formula & space group & system & method & remark & result \\
\hline
orthorhombic CuBa2O3 & Immm, No. 71 & H incorporated on the O sublattice (next to 2 Cu), 1 in 15 & r²SCAN & - & a-axis lattice constant 3.790 Å; b 4.164 Å; lattice constant c 12.98 Å; average nearest-neighbor distance at the 2-coordinate dopant site 2.022 Å; volume change per atom 0.300 % \\
MgSc2Si2 & P4/mbm & - & PET-OMat-S (machine-learned potential) & - & elastic stiffness c44 83.16 GPa; maximum phonon frequency at Γ (simulation cell) 434.8 cm^-1; Poisson's ratio (Hill) 0.232; polycrystalline longitudinal elastic wave velocity v_l 7.330 km s⁻¹; polycrystalline transverse sound velocity 4.329 km s⁻¹; Debye temperature from elastic wave velocities 537.9 K \\
LaRu2AlO6 & Pmn21 & (110) surface, 8.9 Å film & r²SCAN & - & avg. NN distance r_NN 1.919 Å; slab thickness d between the centres of the outermost atoms 9.571 Å; shortest interatomic contact 1.748 Å \\
monoclinic PbCdK2O4 & P2/m, No. 10 & neutral Pb on the Cd site, 32-atom cell, from the pure elements & AM05 & doubtful: it includes the strain energy of another functional's geometry & formation energy 0.4 eV \\
rhombohedral Zr2B & R3m, No. 160 & (11-20) slab, 6.3 Å film & GGA-PBEsol & doubtful: the cells may differ in a second way, such as a distortion that only some of them made, so their differences needn't come from the stated change & electronic density of states near the Fermi level (within about 0.2 eV) 0.992 states/eV per atom \\
trigonal Ga4In2P3Sb3 & P3m1, No. 156 & neutral Sb on the In site (next to 3 P and 1 Sb), 48-atom cell, from the pure elements & r²SCAN & - & formation energy 2.3 eV \\
monoclinic Nb2S & C2/m, No. 12 & (100) slab, 20.4 Å film & r2SCAN+SOC & - & electronic density of states near the Fermi level (within about 0.2 eV) 0.531 states/eV per atom \\
hexagonal ZrSeTe & P6_3mc, No. 186 & 2D sheet, 2 layers & r2SCAN+D3(BJ) & doubtful: the gap is so narrow that the bands may be crossed or inverted & theoretical minimum direct energy gap 0.657 eV \\